Calculated properties

Within DD-r2SCANH with spin-orbit coupling, K2RhInH6 (Fm-3m) is found to have a theoretical band gap of 1.0 eV.
Within DFT-r2SCAN, the lanthanum palladium nitride La$_3$PdN (Pnma, #62) is found to have a theoretical band gap of 0.0 eV.
Na$_2$GeAs$_2$ (Ibam, #72) was studied in G0W0 with spin-orbit coupling, where its theoretical band gap equals 1.3 eV.
Within DFT-HSE06, Ba$_3$SbI$_3$ (Pm$\bar{3}$m, #221) is found to have a theoretical band gap of 1.4 eV.
the cesium cadmium titanium selenide Cs$_2$CdTiSe$_4$ (Imm2, #44) was studied in DFT-HSE06, where its theoretical band gap equals 3.0 eV.
Zn$_2$P$_2$Se$_6$ (P$\bar{3}$1m, #162) was studied in an optimally tuned hybrid with spin-orbit coupling, where its theoretical band gap equals 2.3 eV.
Within DFT-HSE06, LiGaTeS (I2$_1$2$_1$2$_1$, #24) is found to have a theoretical band gap of 3.0 eV.
Within rev-vdW-DF2, the sodium actinium titanium oxide NaAcTi$_2$O$_6$ (Amm2, #38) is found to have a theoretical band gap of 2.1 eV.
Within DFT-HSE06, RhPS4 (C2/m) is found to have a theoretical band gap of 2.0 eV.
ordered Hg$_{0.25}$Zn$_{0.75}$Se (I$\bar{4}$2m, #121) was studied in DFT-r2SCAN, where its theoretical band gap equals 1.1 eV.
Within DFT-HSE06, the cesium thallium chloride Cs$_3$TlCl$_4$ (R3m, #160) is found to have a theoretical band gap of 4.8 eV.
Within r2SCAN+rVV10, Pt2Si (Fm-3m) is found to have a theoretical band gap of 0.0 eV.
the nickel hafnium sulfide NiHfS$_2$ (P3m1, #156) was studied in DFT-HSE06, where its theoretical band gap equals 0.7 eV.
Within DFT-r2SCAN, the potassium iridium boride KIr$_2$B$_2$ (I4/mmm, #139) is found to have a theoretical band gap of 0.0 eV.
Within DD-r2SCANH with spin-orbit coupling, Ba2LaNbO6 (C2/m) is found to have a theoretical band gap of 5.4 eV.
Within DFT-HSE06, SrPbS2 (I41/amd) is found to have a theoretical band gap of 2.2 eV.